Simulation summary

We ran WC on Pt2Mo-type VNi2 (space group Immm) and found that its density of states N(E) averaged over approximately EF ± 0.2 eV is 0.861 states/eV per atom and its mean magnitude of the group velocity on the Fermi surface is 3.470 10⁵ m/s. We ran DFT (LDA) on Ni7Ru (space group Im-3m) (remark: doubtful) and found that its E_form is 0.2 eV per atom. We ran DFT-PBE on ScGaN2 (space group R-3m) (on the lattice of ScAlN2) and found that its B0 is 260 GPa. When NaLaZr2O6 (space group Imm2) (+2.4% biaxial strain in the (001) plane) is calculated with DFT (LDA), the calculated Eg^dir is 3.742 eV. We ran PET-OMAD-S (machine-learned potential) on V2NPO (space group P2/m, No. 10) and found that its min. optical phonon freq. at Γ (imag. as negative) is -72.49 cm-1. When ordered Mg0.5Zn0.5S (space group Cm, No. 8) ((001) biaxial strain, ε = +2.4%) is calculated with DFT-PBEsol, the atomic volume is 21 A^3/atom. As measured, unstrained TlBr (CsCl type, Pm-3m) has a shear modulus of 8.96 GPa (single crystal, 298 K, Hill average of single-crystal constants, ultrasonic pulse). As measured, unstrained TlBr (Pm-3m) has a Young's modulus of 23 GPa. When rocksalt TlBr (space group Fm-3m, No. 225) (cell parameters taken from TlCl) is calculated with PBE+SOC, the Hill-averaged shear modulus GH is 7.38 GPa, the Young's modulus E in the Hill approximation is 20.30 GPa, the single-crystal elastic constant C11 is 61.16 GPa, the single-crystal elastic constant C12 is 10.15 GPa and the single-crystal elastic constant C44 is 2.09 GPa. When HfZrTiN3 (space group Imm2, No. 44) ((001) biaxial strain, ε = -0.75%) is calculated with rev-vdW-DF2, the atomic volume is 11 A^3/atom.